crystal	space group	functional	result
RbPdS₂O₈	No. 12	HSE06	calculated E_g 2.15 eV
GaNi₃Y₃	No. 63	r2SCAN	R at λ = 450 nm 53 %; R at λ = 550 nm 54 %; R at λ = 633 nm 55 %; R at λ = 650 nm 56 %